hybrid DFT (HSE06) predicts that barium nickel thorium oxide (Ba₂NiThO₆) in R3̄m has a theoretical VBM–CBM gap of 2.63 eV.

DFT (r2SCAN) gives Ga2N in P3m1 a formation energy of -0.37 eV per atom.

DFT (r2SCAN) gives lithium triborate in P2₁ a net magnetic moment μ of 0.00 μB/atom.

DFT (r2SCAN) predicts that the (011) facet of magnesium vanadium oxide (MgV₂O₅) in Cmcm has a workfunction of 5.14 eV.

r2SCAN+rVV10 predicts that manganese gold antimonide (Mn₂Au₃Sb₃) in R3m has a formation energy of -0.10 eV per atom.

hybrid DFT (HSE06) gives As₂TeSeS in P2₁/c a theoretical smallest direct gap of 1.73 eV and a theoretical energy gap including spin-orbit interaction of 1.55 eV.

DFT (r2SCAN) gives ScRuMoO6 in P-421m an atomic volume of 11.1 A^3/atom.

r2SCAN+rVV10 gives K2ZnTe2 in Ibam a net magnetic moment μ of 0.00 μB/atom.

r2SCAN+rVV10 predicts that the intermetallic La₂Th₃ (001) surface in I4/mmm has a surface formation energy of 1.02 J m⁻².

DFT (r2SCAN) predicts that NaMgScTeO6 in P21 has a theoretical smallest direct gap of 4.15 eV.

r2SCAN+rVV10 predicts that the AgSbTe (010) surface in P1̄ has a VBM depth below vacuum of 4.89 eV.

r2SCAN+U+rVV10 gives MnFeO₃H in I4₁/a a theoretical VBM–CBM gap of 0.73 eV.

r2SCAN+rVV10 predicts that NiMgGe₃As₄ in P3m1 has a volumetric mass density of 5.23 g/cm3, a decomposition energy ΔEd (compound minus competing phases) of 129 meV atom⁻¹, a crystal binding energy relative to isolated atoms of 3.59 eV per atom and an electronic DOS g(EF) of 0.18 per eV per atom.

DFT (r2SCAN) gives Ir3Cu5 in P4/n a net magnetic moment μ of 0.00 μB/atom.

DFT (r2SCAN) gives platinum silicide (Pt₉Si) in C2/m a volumetric mass density of 19.16 g/cm3, a decomposition energy ΔEd (compound minus competing phases) of 5 meV atom⁻¹, a crystal binding energy relative to isolated atoms of 5.82 eV per atom and an electronic DOS g(EF) of 1.24 per eV per atom.

hybrid DFT (HSE06) gives scandium vanadium oxide (ScVO₃) in R3̄ a theoretical smallest direct gap of 2.96 eV.